Simulation summary

compound; space group; experimental value; functional; computed bandgap energy [eV]
AlCo; R-3m; AlCo (Pm-3m): band gap = 0 eV (metallic, no gap); DFT (PBE); 0.00